r2SCAN+rVV10 predicts that In5BiSe [P21/m] has a theoretical density of 7.07 g/cm³, a decomposition energy (negative if stable) of 91 meV/atom, an atomization energy per atom of 2.75 eV/atom and a N(E_F) of 0.31 per eV per atom.
r2SCAN+rVV10 predicts that CrZr2AsSe4 [C2/m] has a theoretical density of 5.69 g/cm³, a decomposition energy (negative if stable) of 63 meV/atom, an atomization energy per atom of 4.91 eV/atom and a N(E_F) of 0.02 per eV per atom.
r2SCAN+rVV10 gives NiAs2S4 [P21/m] a theoretical density of 3.73 g/cm³, a decomposition energy (negative if stable) of 38 meV/atom and an atomization energy per atom of 3.59 eV/atom.
r2SCAN+rVV10 gives MgSiAs2 [Pna21] a theoretical density of 3.60 g/cm³, a decomposition energy (negative if stable) of -17 meV/atom and an atomization energy per atom of 3.59 eV/atom.
r2SCAN+rVV10 predicts that CoPt2Te4 [P3m1] (treated as non-magnetic) has a theoretical density of 9.94 g/cm³, an atomization energy per atom of 4.15 eV/atom and a N(E_F) of 0.768 per eV per atom.
r2SCAN+rVV10 gives BiAuHfTe4 [Pmn21] a theoretical density of 8.21 g/cm³, a decomposition energy (negative if stable) of 65 meV/atom and an atomization energy per atom of 3.76 eV/atom.
r²SCAN predicts that Ti2RhCu2Ge2Si2 [Pnma] (no spin) has a theoretical density of 6.66 g/cm³, an atomization energy per atom of 4.84 eV/atom and a N(E_F) of 0.305 per eV per atom.
r2SCAN+U predicts that RbFeSiO4 [P31c] has a theoretical density of 3.44 g/cm³ and a decomposition energy (negative if stable) of -20 meV/atom.
r2SCAN+rVV10 predicts that Cr2SiBi [P-1] has a theoretical density of 7.52 g/cm³, a decomposition energy (negative if stable) of 91 meV/atom, an atomization energy per atom of 3.78 eV/atom and a N(E_F) of 0.40 per eV per atom.
r2SCAN+rVV10 gives V3PdSb3 [P21/c] a theoretical density of 7.68 g/cm³, an atomization energy per atom of 4.22 eV/atom and a N(E_F) of 0.423 per eV per atom.
r²SCAN predicts that MnAl2B6 [R-3m] has a theoretical density of 3.81 g/cm³, a decomposition energy (negative if stable) of 43 meV/atom, an atomization energy per atom of 5.40 eV/atom and a N(E_F) of 0.11 per eV per atom.
r²SCAN predicts that Ni2NbSi [R-3m] has a theoretical density of 7.92 g/cm³, a decomposition energy (negative if stable) of 93 meV/atom, an atomization energy per atom of 5.64 eV/atom and a N(E_F) of 0.54 per eV per atom.